DFT results

Au2SeTe2 [C2/m, #12] by r2SCAN (remark: doubtful: the cells may differ in a second way, such as a distortion that only some of them made, so their differences needn't come from the stated change) → volume 23.7 Å³/atom
Ge4TaZr5 [P4/m, #83], +1% (001) biaxial strain by r2SCAN → calculated band gap 0.00 eV
C4HfNZr4 [I4/mmm, #139] by r2SCAN → energy of formation -1.30 eV/atom
Cu7Zn [Fm-3m, #225] by MACE-MPA-0 (machine-learned potential) → energy of formation -0.03 eV/atom
Ni2Pd3Pt4 [Immm, #71] by MACE-MPA-0 (machine-learned potential) (remark: without LO-TO splitting) → top optical phonon 198 cm-1
MnPt10 [C2/m] by MS-B86bl → net moment 0.41 μB/atom
NaSrHgBi [F-43m], -1.5% biaxial strain in the (001) plane by GLLB-SC (remark: doubtful) → hole mass (harmonic mean over directions) 0.267 m_e
C7GePb2Si6 [R3m, #160] by TASK → density of states within about 0.4 eV of the Fermi level 0.096 states/eV per atom